formula  symmetry  functional  result
Ca1 Mg2 Sr8  C2/m, monoclinic  r²SCAN  mean atoms-in-molecules (AIM) charge on Sr 0.75 e; mean atoms-in-molecules (AIM) charge on Ca -1.41 e; mean atoms-in-molecules (AIM) charge on Mg -2.29 e
Ni4Rh2Zn  C2/m  r²SCAN  mean atoms-in-molecules (AIM) charge on Ni 0.08 e; mean atoms-in-molecules (AIM) charge on Rh -0.34 e; mean atoms-in-molecules (AIM) charge on Zn 0.38 e
Sc2PdAl3  P63/mmc  r²SCAN  mean atoms-in-molecules (AIM) charge on Sc 1.42 e; mean atoms-in-molecules (AIM) charge on Pd -3.04 e; mean atoms-in-molecules (AIM) charge on Al 0.06 e
Cu2 Mg1 Rh1 Sc4  R-3m, rhombohedral  r²SCAN  mean atoms-in-molecules (AIM) charge on Sc 1.40 e; mean atoms-in-molecules (AIM) charge on Mg 1.02 e; mean atoms-in-molecules (AIM) charge on Rh -2.30 e; mean atoms-in-molecules (AIM) charge on Cu -2.17 e
CuMnSnSe4  Imma  r²SCAN  mean atoms-in-molecules (AIM) charge on Cu 0.49 e; mean atoms-in-molecules (AIM) charge on Mn 1.19 e; mean atoms-in-molecules (AIM) charge on Sn 1.35 e; mean atoms-in-molecules (AIM) charge on Se -0.76 e
Al2 Cu1 Zn6  C2/m, monoclinic  r²SCAN  mean atoms-in-molecules (AIM) charge on Cu -0.89 e; mean atoms-in-molecules (AIM) charge on Zn -0.10 e; mean atoms-in-molecules (AIM) charge on Al 0.75 e
Co5 La2 Si4  Fmmm, orthorhombic  r²SCAN  mean atoms-in-molecules (AIM) charge on La 1.49 e; mean atoms-in-molecules (AIM) charge on Co -0.62 e; mean atoms-in-molecules (AIM) charge on Si 0.03 e
Ba2 P1 Sb1 Zn1  P2₁/m, monoclinic  r²SCAN+rVV10  mean atoms-in-molecules (AIM) charge on Ba 1.34 e; mean atoms-in-molecules (AIM) charge on Zn 0.17 e; mean atoms-in-molecules (AIM) charge on Sb -1.29 e; mean atoms-in-molecules (AIM) charge on P -1.55 e
Al2 In1 Mg8  Imm2, orthorhombic  r²SCAN  mean atoms-in-molecules (AIM) charge on Mg 1.30 e; mean atoms-in-molecules (AIM) charge on In -3.22 e; mean atoms-in-molecules (AIM) charge on Al -3.59 e
La2 Ni1 Sr1  C2/m, monoclinic  r²SCAN  mean atoms-in-molecules (AIM) charge on Sr 0.39 e; mean atoms-in-molecules (AIM) charge on La 0.59 e; mean atoms-in-molecules (AIM) charge on Ni -1.57 e
Ba2 Cu2 Si1  R-3m, rhombohedral  r²SCAN+rVV10  mean atoms-in-molecules (AIM) charge on Ba 0.72 e; mean atoms-in-molecules (AIM) charge on Cu -0.39 e; mean atoms-in-molecules (AIM) charge on Si -0.48 e
WIr8  I4/mmm  r²SCAN  mean atoms-in-molecules (AIM) charge on W 1.42 e; mean atoms-in-molecules (AIM) charge on Ir -0.18 e
In1 Mn2 Ni9  P4/mmm, tetragonal  r²SCAN  mean atoms-in-molecules (AIM) charge on Mn 0.68 e; mean atoms-in-molecules (AIM) charge on Ni -0.21 e; mean atoms-in-molecules (AIM) charge on In 0.53 e
lithium diphosphate  C2/c, monoclinic  r²SCAN  mean atoms-in-molecules (AIM) charge on Li 0.91 e; mean atoms-in-molecules (AIM) charge on P 3.88 e; mean atoms-in-molecules (AIM) charge on O -1.63 e
Ge1 Se4 Tl2 Zn1  I-42m, tetragonal  r²SCAN+rVV10  mean atoms-in-molecules (AIM) charge on Tl 0.57 e; mean atoms-in-molecules (AIM) charge on Zn 0.82 e; mean atoms-in-molecules (AIM) charge on Ge 1.02 e; mean atoms-in-molecules (AIM) charge on Se -0.75 e
Cu1 Ir1 Nb1 Rh1  F-43m, cubic  r²SCAN  mean atoms-in-molecules (AIM) charge on Nb 1.55 e; mean atoms-in-molecules (AIM) charge on Rh -0.59 e; mean atoms-in-molecules (AIM) charge on Ir -1.08 e; mean atoms-in-molecules (AIM) charge on Cu 0.11 e
Ag1 Sn5  Cmmm, orthorhombic  r²SCAN  mean atoms-in-molecules (AIM) charge on Ag -0.24 e; mean atoms-in-molecules (AIM) charge on Sn 0.05 e
BaSn2  I41/amd  r²SCAN  mean atoms-in-molecules (AIM) charge on Ba 1.28 e; mean atoms-in-molecules (AIM) charge on Sn -0.64 e
Hg4NiF10  C2/m  r²SCAN+U  mean atoms-in-molecules (AIM) charge on Hg 1.37 e; mean atoms-in-molecules (AIM) charge on Ni 1.53 e; mean atoms-in-molecules (AIM) charge on F -0.70 e
PuBr₃·6H₂O  P2/c, monoclinic  r²SCAN+rVV10  mean atoms-in-molecules (AIM) charge on Pu 2.25 e; mean atoms-in-molecules (AIM) charge on O -1.24 e; mean atoms-in-molecules (AIM) charge on H 0.61 e; mean atoms-in-molecules (AIM) charge on Br -0.71 e
Ce1 Ge2 O6  C2/c, monoclinic  r²SCAN  mean atoms-in-molecules (AIM) charge on Ce 2.47 e; mean atoms-in-molecules (AIM) charge on Ge 2.52 e; mean atoms-in-molecules (AIM) charge on O -1.25 e
Mg2SiO4  Fd-3m  r²SCAN  mean atoms-in-molecules (AIM) charge on Mg 1.75 e; mean atoms-in-molecules (AIM) charge on Si 3.31 e; mean atoms-in-molecules (AIM) charge on O -1.70 e
Li1 Rb1 Te3 Zr1  P2₁/m, monoclinic  r²SCAN+rVV10  mean atoms-in-molecules (AIM) charge on Rb 0.80 e; mean atoms-in-molecules (AIM) charge on Li 0.86 e; mean atoms-in-molecules (AIM) charge on Zr 1.84 e; mean atoms-in-molecules (AIM) charge on Te -1.17 e
Bi1 Hg1 P1 Sr2  P2₁/m, monoclinic  r²SCAN+rVV10  mean atoms-in-molecules (AIM) charge on Sr 1.44 e; mean atoms-in-molecules (AIM) charge on Hg -0.40 e; mean atoms-in-molecules (AIM) charge on Bi -0.98 e; mean atoms-in-molecules (AIM) charge on P -1.50 e